HSE06 hybrid DFT gives a C$_{\mathrm{O}}$ center in wurtzite ZnO (No. 186) (neutral, 2 unpaired electrons) (remark: from a small supercell, whose images affect the defect strongly) a C–Zn distance to the 2 nearest Zn neighbors of 2.02 Å, a C–Zn stretching force constant for the 2 nearest Zn neighbors of 4.6 eV/Å², a distance between C and its 3rd closest Zn neighbor of 2.04 Å, a C–Zn stretching force constant for the 3rd nearest Zn atom of 4.1 eV/Å², a distance between C and its 4th closest Zn neighbour of 2.04 Å and a bond-stretching force constant k between C and its 4th closest Zn atom of 3.6 eV/Å².